Computed values

When O interstitial migration in fcc gold (path: the lowest for long-range travel) is calculated with GGA-PBEsol, the migration barrier is 0.57 eV.
When an O atom (bonded to 2 Ga and 2 Zn at 1.93 to 2.16 Å) in amorphous phase of InGaZnO4 (3 K/ps quench) (defect-free, melt-quenched sample 2) is calculated with r²SCAN (remark: such values missed their lab check; a learned potential made the glass), the quadrupole coupling C_Q of ¹⁷O is 3.37 MHz and the field-gradient asymmetry η is 0.44.
We ran PBEsol ΔSCF on r2SCAN+rVV10 geometries on a C atom (in CH3; bonded to 3 H, and to 2 Ru of the surface) of reacted SiMe3Cl (split into C2H6Si (on Ru), CH3 (on Ru) and Cl (on Al and Ru)) on bare RuAl(110) (coverage 1.00 per nm²) (remark: its lab check passed, but had no case like this; other products may be lower) and found that its core-level C 1s binding energy (from the Fermi level, calibrated to one measured line) is 283.97 eV.
When an O vacancy near the interface of Al2O3 on cation-terminated In0.5Ga0.5As(001) (2.0 Å into the amorphous Al2O3 from interface 1, the upper cation-terminated (001) face of In0.5Ga0.5As against Al2O3, total charge +1, reaction: H in the O vacancy → the vacancy + H on a nearby anion) is calculated with HSE06 + transition-state theory with a kT/h prefactor (remark: one path at one site in one model; the reactants have a lower arrangement; not checked against measurements), the log10 of the zero-point-corrected forward rate per second (at 125 °C) is 5.5 and the log10 of the zero-point-corrected forward rate per second (at 400 °C) is 8.7.
When Si_Ir at the 1/2⟨110⟩ edge dislocation in iridium [Fm-3m] (Burgers vector b = 1/2⟨110⟩, ξ = ⟨112⟩, glide on (111), linear defect density of 1 per 9.4 Å) is calculated with r2SCAN on PBEsol geometries (remark: this method missed its lab check in other metals), the binding energy to the dislocation (positive if they attract) is 0.96 eV.
We ran a mean-field microkinetic model on RPBE//rev-vdW-DF2 (worse than guessing on published processes) on the thermal ALD recipe for Ru on Ru(0001) that doses Ru(acac)2(CO)2, O3 and H2 in that order (doses: 10 Pa for 2 s then 100 Pa for 10 s then 100 Pa for 10 s, with 5 s purges, acac: acetylacetonate) (remark: this model missed its lab check; the model has no sink for the precursor's carbon, so any that stays limits growth; no growth of Ru; that may be false, as this functional puts deposition too far uphill) and found that its net Ru growth per cycle (200 °C) is 0.00 atoms/nm² and its net Ru growth per cycle (300 °C) is 0.00 atoms/nm².
When a N-site vacancy defect within a 180° ferroelectric domain wall lying in the (10-10) plane of wurtzite AlN (IDB* boundary (zigzag), defect carrying charge +3, sheet density of one defect per 93 Å², wall translated with a flat profile) is calculated with HSE06 on r2SCAN+rVV10 geometries (remark: not checked against measurements; uncorrected for its images' field, which can attract the wall), the barrier for the wall to step through the defect (easier direction) is 2.114 eV, the barrier for the wall to step through the defect (harder direction) is 3.188 eV, the highest overall climb for the wall to pass the defect (easier direction) is 3.606 eV and the highest overall climb for the wall to pass the defect (harder direction) is 3.809 eV.
When complex formation in water (C3H4O4 + [SiO2(OH)2]²⁻ → [Si(C3H2O4)(OH)4]²⁻) (ligand, in any protonation state: malonate) is calculated with r2SCAN-D4/SMD//B3LYP-D4 with 12 explicit outer waters (remark: not checked against measurements, and ωB97M-V/SMD's mean absolute error on binding constants is 1.8 log units; a species often fell apart among outer waters), the log10 of the equilibrium constant at 25 °C is 2.6.
When an extra Ru atom in borosilicate glass with four B to 15 Si (charge +2, Fermi level at mid-gap, mean over cells' lowest sites) is calculated with DD-PBE0 on r2SCAN geometries (remark: not checked against measurements; the glass is a bond-switching model), the solution energy (against a free Ru atom) is -0.35 eV.
In the lab, TiO2 (phase not stated) shows a defect level below the conduction band of 0.05 eV (for Nb, donor, approximate ionization energy). We ran DD-RSH-CAM + a hydrogenic model with r2SCAN's band mass on Nb on the Ti site (Nb_Ti) in anatase (titanium dioxide) (remark: less sure for a partly filled d or f shell; this method missed its lab check) and found that its transition level above valence band (+1/0) is 4.66 eV and its transition level below conduction band (+1/0) is 0.00 eV.
When the reaction Si-O + HCl → Si-Cl + H-O of one molecule with one Si-O bond in organosilicate glass (SiCOH) with two methyl groups to three Si (modelled as Si27C18O45H54) (at one 1.62 Å bond picked as typical, with the attacked Si bonded to 4 O, and the leaving O to 2 Si at an angle of 145° to the bond) is calculated with r2SCAN+rVV10 (remark: the glass is a bond-switching model), the zero-point correction to the energy of the molecule beside the bond before it reacts (relative to the free gas and the empty glass) is 0.05 eV and the zero-point correction to the reaction energy (from the free gas and the empty glass) is 0.13 eV.
When F interstitial migration in zirconium silicate [I41/amd] (path: the lowest for long-range travel along one line, charge -1) is calculated with HSE (remark: a rival form or path lies close; not checked against measurements), the migration volume (positive if pressure raises the barrier) is -0.5 Å³, the slope of the migration barrier with tensile biaxial strain in the (001) plane is 47 meV/%, the slope of the migration barrier with tensile strain under uniaxial stress along [100] (minimum over orientations) is 0 meV/% and the slope of the migration barrier with tensile strain under uniaxial stress along [100] (maximum over orientations) is 45 meV/%.
We ran LDA on r2SCAN+rVV10 geometries on a vacuum-separated ZrO2 (101) slab containing 8 cation planes and constructed from the non-centrosymmetric orthorhombic structure (space group Pca2_1) (polar direction c, O → 2 F exchanges at a density of 1 per 37 Å² per surface, face signs follow the as-cut polarization) (remark: not checked against measurements; the film left that phase as it relaxed, and what it became depends on the search) and found that its excess energy per surface area (mean of both faces, relative to the crystal and free HF and H2O at 0 K) is 0.425 J/m², its energy relative to the bulk monoclinic (P21/c) phase and free HF and H2O at 0 K is 162.9 meV per cation, its energy change from the bare film (per O replaced by 2 F, taking up HF and giving off H2O, negative if favorable) is -3.699 eV and its vacuum level at the polarization's positive face minus that at its negative face is 0.00 eV.
When P42/nmc-phase Hf0.5Zr0.5O2 whose cation sites are 6.25% Sc and whose anion sites are 3.12% F (fully relaxed Hf15Zr15Sc2O62F2 supercell, one special quasi-random structure) is calculated with r²SCAN (remark: not checked against measurements; the cell is held, and may deform if free), the mean optical permittivity is 4.81.
We ran ωB97M-V/SMD//B3LYP-D4 on Si–O bond cleavage in Si(OH)3-OSiH3 (a cluster model of SiO2) by HF together with H3O⁺ in aqueous solution (3 additional explicit water molecules, 1 M preassociated etchant, associative pathway) (remark: this method missed its lab check) and found that its Gibbs energy of the product complex relative to the separated reactants (25 °C) is 13.3 kJ/mol.
When the gas-phase ion-pair formation e⁻ + WFCl4 → WFCl3⁺ + Cl⁻ + e⁻ is calculated with r2SCAN-D4//ωB97X-D3(BJ) (remark: not checked against measurements), the thermochemical threshold energy at 0 K is 7.71 eV.